Relaxed structures from a DFT study of C on N's site next to O on N's site in BN (F-43m)

They can include metastable forms, forms that only their symmetry keeps from distorting, and reference structures, such as a clean host or a free molecule. Many lattices were held, and may come from another functional. Learned potentials proposed many of the starting structures, and made any amorphous part.

A supercell with the defect (48 B, 1 C, 46 N and 1 O atoms), relaxed in r2SCAN:
96
Lattice="7.2196 -3.6098 3.6098 7.2196 -1.8049 -5.4147 0 9.0245 -1.8049" pbc="T T T"
N 6.32 6.317 -6.315
B 7.212 1.806 -5.413
B 9.017 3.606 -5.414
B 7.218 5.412 -5.421
B 5.416 7.212 -5.408
N 8.125 -0.903 -4.51
N 6.331 0.901 -4.497
N 9.926 0.906 -4.515
N 8.12 2.704 -4.51
N 11.731 2.711 -4.512
N 6.32 4.513 -4.512
N 9.911 4.504 -4.504
N 4.515 6.311 -4.507
B 10.833 -3.597 -3.609
B 9.034 -1.805 -3.618
B 7.223 0.003 -3.608
B 10.834 0.007 -3.623
B 5.42 1.801 -3.62
B 9.022 1.804 -3.609
B 12.634 1.808 -3.613
B 3.611 3.616 -3.613
B 7.212 3.601 -3.614
B 10.825 3.609 -3.606
B 5.414 5.411 -3.608
B 8.985 5.367 -3.649
B 3.614 7.212 -3.6
N 8.133 -2.71 -2.7
C 11.73 -2.708 -2.704
N 6.323 -0.907 -2.702
N 9.921 -0.89 -2.704
N 13.552 -0.886 -2.709
N 4.506 0.898 -2.715
N 8.126 0.902 -2.701
N 11.735 0.905 -2.71
N 6.316 2.706 -2.708
N 9.927 2.703 -2.704
N 4.511 4.509 -2.709
N 8.124 4.512 -2.707
N 11.727 4.502 -2.688
N 2.709 6.317 -2.709
N 6.319 6.314 -2.708
B 10.902 -1.737 -1.88
B 12.632 -3.599 -1.808
B 7.218 -1.81 -1.801
B 5.419 -0.007 -1.798
B 9.028 0.007 -1.806
B 12.644 0.004 -1.813
B 3.605 1.804 -1.802
B 7.219 1.804 -1.806
B 10.831 1.803 -1.804
B 1.796 3.615 -1.799
B 5.412 3.611 -1.808
B 9.025 3.601 -1.805
B 3.613 5.416 -1.804
B 7.21 5.415 -1.805
B 1.805 7.226 -1.807
O 9.895 -2.723 -0.868
N 4.514 -0.903 -0.901
N 8.134 -0.911 -0.902
N 11.728 -0.893 -0.895
N 2.706 0.905 -0.906
N 6.319 0.902 -0.906
N 9.929 0.904 -0.901
N 0.9 2.708 -0.902
N 4.511 2.711 -0.911
N 8.123 2.708 -0.904
N 2.706 4.512 -0.904
N 6.318 4.512 -0.906
N 9.929 4.513 -0.903
N 0.906 6.322 -0.904
N 4.511 6.306 -0.913
B 10.867 -3.657 0.04
B 5.413 -1.805 0.009
B 8.982 -1.775 0.041
B 3.609 0.003 0.005
B 7.215 0.001 0.004
B 1.801 1.807 0.001
B 5.409 1.809 -0.003
B 9.025 1.807 0.001
B 3.607 3.614 -0.001
B 7.217 3.612 -0.002
B 5.412 5.423 0
N 8.124 -2.708 0.901
N 2.696 -0.9 0.887
N 6.33 -0.901 0.89
N 9.924 -0.91 0.896
N 4.514 0.92 0.886
N 8.124 0.904 0.901
N 6.318 2.712 0.898
N 8.124 4.511 0.896
B 9.023 -3.608 1.811
B 7.204 -1.801 1.813
B 5.411 0 1.806
B 7.219 1.81 1.807
N 6.329 -2.719 2.71
B 7.22 -3.608 3.605

A supercell with the defect (48 B, 1 C, 46 N and 1 O atoms), relaxed in HSE06:
96
Lattice="7.2196 -3.6098 3.6098 7.2196 -1.8049 -5.4147 0 9.0245 -1.8049" pbc="T T T"
N 6.32 6.317 -6.315
B 7.212 1.806 -5.413
B 9.017 3.606 -5.414
B 7.219 5.412 -5.42
B 5.416 7.212 -5.408
N 8.125 -0.903 -4.51
N 6.331 0.9 -4.497
N 9.926 0.906 -4.514
N 8.12 2.704 -4.511
N 11.731 2.711 -4.512
N 6.32 4.513 -4.512
N 9.912 4.503 -4.505
N 4.515 6.312 -4.507
B 9.034 -1.805 -3.618
B 7.223 0.003 -3.607
B 10.835 0.006 -3.622
B 5.42 1.801 -3.619
B 9.022 1.804 -3.609
B 12.634 1.808 -3.612
B 3.611 3.617 -3.612
B 7.213 3.601 -3.614
B 10.826 3.609 -3.607
B 5.414 5.411 -3.608
B 8.987 5.37 -3.646
B 3.614 7.212 -3.601
N 8.133 -2.71 -2.7
C 11.73 -2.709 -2.704
N 6.322 -0.907 -2.702
N 9.92 -0.89 -2.704
N 13.552 -0.887 -2.709
N 4.506 0.899 -2.715
N 8.125 0.903 -2.701
N 11.735 0.905 -2.71
N 6.316 2.706 -2.708
N 9.927 2.704 -2.705
N 4.511 4.509 -2.709
N 8.124 4.512 -2.707
N 11.727 4.502 -2.689
N 2.708 6.317 -2.709
N 6.319 6.314 -2.708
B 10.899 -1.737 -1.877
B 12.634 -3.602 -1.805
B 7.218 -1.809 -1.802
B 5.419 -0.006 -1.799
B 9.028 0.008 -1.806
B 12.643 0.004 -1.813
B 3.606 1.804 -1.802
B 7.219 1.805 -1.806
B 10.831 1.803 -1.804
B 1.796 3.614 -1.8
B 5.412 3.611 -1.808
B 9.025 3.601 -1.805
B 3.613 5.416 -1.805
B 7.21 5.415 -1.805
B 1.805 7.226 -1.808
O 9.894 -2.723 -0.867
N 4.514 -0.903 -0.902
N 8.133 -0.91 -0.903
N 11.728 -0.892 -0.894
N 2.706 0.905 -0.905
N 6.319 0.902 -0.906
N 9.929 0.904 -0.901
N 0.9 2.708 -0.902
N 4.511 2.711 -0.91
N 8.123 2.708 -0.904
N 2.706 4.512 -0.904
N 6.318 4.512 -0.906
N 9.929 4.513 -0.903
N 0.906 6.321 -0.904
N 4.51 6.306 -0.913
B 10.865 -3.655 0.038
B 5.413 -1.805 0.009
B 8.985 -1.777 0.039
B 3.609 0.003 0.005
B 7.216 0 0.003
B 1.801 1.807 0.001
B 5.41 1.809 -0.003
B 9.024 1.807 0.001
B 3.607 3.614 -0.001
B 7.217 3.612 -0.002
B 5.412 5.423 0
N 8.123 -2.708 0.901
N 2.696 -0.901 0.887
N 6.33 -0.901 0.89
N 9.924 -0.91 0.896
N 4.514 0.919 0.886
N 8.124 0.904 0.901
N 6.318 2.712 0.899
N 8.123 4.511 0.896
B 9.023 -3.609 1.812
B 3.611 -1.795 1.803
B 7.205 -1.801 1.812
B 5.413 0.002 1.804
B 7.219 1.81 1.807
N 6.329 -2.719 2.71
B 7.221 -3.608 3.606

A supercell with the defect (48 B, 1 C, 46 N and 1 O atoms), relaxed in PBEsol:
96
Lattice="7.2196 -3.6098 3.6098 7.2196 -1.8049 -5.4147 0 9.0245 -1.8049" pbc="T T T"
N 6.321 6.317 -6.315
B 7.211 1.805 -5.414
B 9.017 3.605 -5.415
B 7.218 5.411 -5.42
B 5.416 7.212 -5.408
N 8.125 -0.903 -4.51
N 6.331 0.9 -4.497
N 9.926 0.906 -4.514
N 8.12 2.704 -4.511
N 11.731 2.711 -4.512
N 6.32 4.513 -4.512
N 9.913 4.503 -4.506
N 4.515 6.312 -4.507
B 9.034 -1.804 -3.618
B 7.223 0.003 -3.607
B 10.834 0.005 -3.621
B 5.42 1.802 -3.619
B 9.022 1.804 -3.609
B 12.634 1.808 -3.612
B 3.611 3.617 -3.612
B 7.213 3.602 -3.615
B 10.826 3.609 -3.607
B 5.413 5.411 -3.608
B 8.988 5.37 -3.648
B 3.614 7.213 -3.601
N 8.133 -2.709 -2.7
C 11.73 -2.71 -2.704
N 6.322 -0.907 -2.703
N 9.919 -0.89 -2.704
N 13.551 -0.887 -2.709
N 4.507 0.9 -2.715
N 8.125 0.903 -2.701
N 11.735 0.904 -2.709
N 6.316 2.707 -2.708
N 9.928 2.704 -2.705
N 4.511 4.51 -2.709
N 8.125 4.513 -2.707
N 11.728 4.502 -2.69
N 2.708 6.317 -2.709
N 6.319 6.315 -2.708
B 10.894 -1.743 -1.872
B 12.635 -3.602 -1.806
B 7.217 -1.809 -1.802
B 5.419 -0.006 -1.799
B 9.028 0.008 -1.806
B 12.642 0.002 -1.812
B 3.606 1.804 -1.801
B 7.219 1.805 -1.806
B 10.831 1.803 -1.804
B 1.796 3.615 -1.8
B 5.412 3.612 -1.808
B 9.025 3.602 -1.806
B 3.613 5.416 -1.805
B 7.21 5.415 -1.805
B 1.805 7.225 -1.808
O 9.898 -2.72 -0.871
N 4.514 -0.903 -0.902
N 8.133 -0.91 -0.903
N 11.728 -0.893 -0.893
N 2.706 0.905 -0.905
N 6.319 0.903 -0.906
N 9.929 0.904 -0.901
N 0.9 2.708 -0.902
N 4.511 2.711 -0.91
N 8.123 2.709 -0.904
N 2.706 4.512 -0.904
N 6.318 4.512 -0.906
N 9.929 4.514 -0.904
N 0.906 6.321 -0.904
N 4.51 6.306 -0.913
B 10.866 -3.654 0.037
B 5.413 -1.805 0.009
B 8.984 -1.775 0.04
B 3.609 0.003 0.005
B 7.216 0.001 0.003
B 1.801 1.807 0.001
B 5.41 1.809 -0.003
B 9.024 1.807 0.001
B 3.607 3.614 -0.001
B 7.217 3.612 -0.002
B 5.412 5.423 0
N 8.124 -2.708 0.901
N 2.697 -0.901 0.887
N 6.33 -0.901 0.891
N 9.925 -0.909 0.897
N 4.515 0.919 0.887
N 8.124 0.905 0.901
N 6.318 2.712 0.899
N 8.124 4.511 0.896
B 9.023 -3.608 1.812
B 3.611 -1.796 1.803
B 7.205 -1.801 1.812
B 5.412 0.002 1.805
B 7.219 1.81 1.807
N 6.329 -2.719 2.71
B 7.221 -3.609 3.606

A supercell with the defect (48 B, 1 C, 46 N and 1 O atoms), relaxed in RPBE:
96
Lattice="7.2196 -3.6098 3.6098 7.2196 -1.8049 -5.4147 0 9.0245 -1.8049" pbc="T T T"
N 6.32 6.317 -6.315
B 7.211 1.805 -5.414
B 9.017 3.606 -5.415
B 7.218 5.412 -5.42
B 5.416 7.212 -5.408
N 8.125 -0.903 -4.51
N 6.331 0.9 -4.497
N 9.926 0.906 -4.514
N 8.12 2.704 -4.511
N 11.731 2.711 -4.512
N 6.32 4.513 -4.512
N 9.913 4.504 -4.506
N 4.515 6.312 -4.507
B 9.034 -1.805 -3.618
B 7.223 0.003 -3.608
B 10.834 0.005 -3.621
B 5.42 1.802 -3.62
B 9.022 1.804 -3.609
B 12.634 1.808 -3.612
B 3.611 3.617 -3.612
B 7.213 3.602 -3.614
B 10.826 3.609 -3.607
B 5.414 5.411 -3.608
B 8.987 5.369 -3.649
B 3.614 7.213 -3.601
N 8.133 -2.709 -2.701
C 11.73 -2.71 -2.704
N 6.323 -0.907 -2.703
N 9.92 -0.891 -2.704
N 13.551 -0.887 -2.709
N 4.507 0.9 -2.714
N 8.125 0.903 -2.701
N 11.735 0.904 -2.709
N 6.316 2.707 -2.708
N 9.927 2.704 -2.705
N 4.511 4.51 -2.709
N 8.124 4.513 -2.707
N 11.728 4.502 -2.69
N 2.708 6.317 -2.709
N 6.319 6.314 -2.708
B 10.898 -1.742 -1.876
B 12.633 -3.601 -1.807
B 7.217 -1.809 -1.802
B 5.419 -0.006 -1.799
B 9.028 0.008 -1.806
B 12.642 0.003 -1.812
B 3.606 1.804 -1.801
B 7.219 1.805 -1.806
B 10.831 1.803 -1.804
B 1.796 3.615 -1.8
B 5.412 3.612 -1.808
B 9.025 3.601 -1.805
B 3.613 5.416 -1.804
B 7.21 5.415 -1.805
B 1.805 7.225 -1.808
O 9.898 -2.72 -0.871
N 4.514 -0.903 -0.901
N 8.133 -0.909 -0.903
N 11.728 -0.893 -0.894
N 2.706 0.905 -0.905
N 6.319 0.903 -0.906
N 9.929 0.904 -0.901
N 0.9 2.708 -0.902
N 4.511 2.711 -0.91
N 8.123 2.709 -0.904
N 2.706 4.512 -0.904
N 6.318 4.512 -0.906
N 9.929 4.513 -0.903
N 0.906 6.321 -0.904
N 4.51 6.306 -0.913
B 10.867 -3.655 0.038
B 5.413 -1.805 0.009
B 8.983 -1.774 0.041
B 3.609 0.003 0.005
B 7.215 0.001 0.004
B 1.801 1.807 0.001
B 5.41 1.809 -0.003
B 9.024 1.807 0.001
B 3.607 3.614 -0.001
B 7.217 3.612 -0.002
B 5.412 5.423 0
N 8.124 -2.708 0.901
N 2.697 -0.901 0.888
N 6.329 -0.901 0.891
N 9.925 -0.909 0.897
N 4.514 0.918 0.887
N 8.124 0.905 0.901
N 6.318 2.712 0.899
N 8.124 4.511 0.896
B 9.023 -3.608 1.812
B 3.612 -1.794 1.804
B 7.204 -1.801 1.812
B 5.411 0.001 1.806
B 7.219 1.81 1.807
N 6.328 -2.719 2.71
B 7.221 -3.608 3.606
